Simulation summary

When Sc3Cu4Zn2 [#12] is calculated with r2SCAN, the interband ε2 (0.5 eV) is 117, the interband ε2 (0.75 eV) is 73, the interband ε2 (1 eV) is 38, the interband ε2 (1.25 eV) is 28, the interband ε2 (1.5 eV) is 21 and the interband ε2 (2 eV) is 11.

We ran r2SCAN on YRhSn [#62] and found that its interband ε2 (3 eV) is 10 and its interband ε2 (5 eV) is 7.9.

When Sc5Ru2 [#15] is calculated with r2SCAN, the interband ε2 (0.5 eV) is 74, the interband ε2 (0.75 eV) is 50, the interband ε2 (1 eV) is 33, the interband ε2 (1.25 eV) is 24, the interband ε2 (1.5 eV) is 24 and the interband ε2 (2 eV) is 20.

When Sc3Ag2Sn4 [C2/m] is calculated with r2SCAN, the interband ε2 (0.5 eV) is 48, the interband ε2 (0.75 eV) is 39, the interband ε2 (1 eV) is 31, the interband ε2 (1.25 eV) is 23, the interband ε2 (1.5 eV) is 27 and the interband ε2 (2 eV) is 24.

We ran r2SCAN+rVV10 on La6Mg2ON [#225] and found that its interband ε2 (3 eV) is 5.5 and its interband ε2 (5 eV) is 3.9.

We ran r2SCAN on MoCrGaC [#186] and found that its interband ε2 (0.5 eV) is 22, its interband ε2 (0.75 eV) is 32, its interband ε2 (1 eV) is 48, its interband ε2 (1.25 eV) is 40, its interband ε2 (1.5 eV) is 28 and its interband ε2 (2 eV) is 20.

When SrRhBN [P4/nmm] is calculated with r2SCAN, the interband ε2 (3 eV) is 6.9 and the interband ε2 (5 eV) is 4.3.

We ran r2SCAN on ScPd5Si [#123] and found that its interband ε2 (3 eV) is 15 and its interband ε2 (5 eV) is 8.2.

When SrAu3Ge [#129] is calculated with r2SCAN, the interband ε2 (0.5 eV) is 24, the interband ε2 (0.75 eV) is 23, the interband ε2 (1 eV) is 28, the interband ε2 (1.25 eV) is 22, the interband ε2 (1.5 eV) is 20 and the interband ε2 (2 eV) is 17.

We ran r2SCAN on Ba2Pt8P [#38] and found that its interband ε2 (3 eV) is 14 and its interband ε2 (5 eV) is 6.1.

We ran r2SCAN+rVV10 on La4PS3 [I4/mmm] and found that its interband ε2 (0.5 eV) is 6.5, its interband ε2 (0.75 eV) is 1.6, its interband ε2 (1 eV) is 1.0, its interband ε2 (1.25 eV) is 0.95, its interband ε2 (1.5 eV) is 0.82 and its interband ε2 (2 eV) is 1.2.

We ran r2SCAN on YMg4Zn2 [#136] and found that its interband ε2 (0.5 eV) is 127, its interband ε2 (0.75 eV) is 75, its interband ε2 (1 eV) is 41, its interband ε2 (1.25 eV) is 37, its interband ε2 (1.5 eV) is 33 and its interband ε2 (2 eV) is 17.